Calculated properties

Rh(CH2CHCH2)3 adsorbed on Rh(111) with a precoverage of 7.6 CO nm⁻², cell cross-section 1.57 nm^2 / r²SCAN+rVV10//rev-vdW-DF2 (remark: the same calculation in rev-vdW-DF2 missed its lab check on clean surfaces; an adsorbed state may be short-lived; the slab's lower magnetic state isn't used) / surface binding energy of the adsorbate, Eb (negative if bound) -2.48 eV
α-cristobalite SiO2(101) with 4.9 Q³ silanols/nm², O atom (in CH5O3Si; bonded to O and Si) of the adsorbed product of the step O-SiH2Me* + O3 → O-SiHMe(OOOH)* (earlier: SiH3Me binds at O-H and loses H as H2), surface concentration Γ = 0.61 nm⁻² / r²SCAN+rVV10 (remark: the product may have lower forms) / bond length d(O-O) 1.46 Å / bond length d(O-Si) 1.67 Å / vertical position with respect to the top non-H surface atom prior to adsorption 2.1 Å
amorphous In-Ga mixed oxide with a molar In-to-Ga ratio of 3:1, O atom (bonded to 2 In and 2 Ga; 3.38 Å from the defect) at an O vacancy (charge +2; the missing O was bonded to 2 In and 1 Ga; nearest metals In at 2.3 Å, Ga at 2.3 Å, In at 2.4 Å, Ga at 3.2 Å and In at 3.4 Å) / r²SCAN (remark: not checked against measurements; a learned potential made the glass; includes a lasting rearrangement of the glass; without the cell's charged background, about 0.2 eV higher per unit of positive charge; with the core hole its sign may differ) / initial-state O 1s core-level binding energy shift relative to the O average in the defect-free film 0.69 eV / initial-state O 1s core-level binding energy shift relative to the same atom in the defect-free structure 0.18 eV
cubic Y2O3 (Ia-3), Al on Y's site next to N on O's site, charge -1, on the Y site with 6 O at 2.25 to 2.33 Å / r²SCAN (remark: such values missed their lab check) / O 1s binding energy shift relative to defect-free bulk in the initial-state approximation (single atom 2.3 Å from the defect centre) -0.15 eV / O 1s binding energy shift relative to defect-free bulk in the initial-state approximation (single atom 2.4 Å from the defect centre) -0.13 eV / O 1s binding energy shift relative to defect-free bulk in the initial-state approximation (single atom 2.6 Å from the defect centre) -0.17 eV / O 1s ΔBE (initial state, defective minus perfect crystal, 2-atom average at 2.8 Å from the defect center) -0.79 eV / O 1s ΔBE (initial state, defective minus perfect crystal, 2-atom average at 3.6 Å from the defect center) -0.30 eV / O 1s binding energy shift relative to defect-free bulk in the initial-state approximation (single atom 3.8 Å from the defect centre) -0.30 eV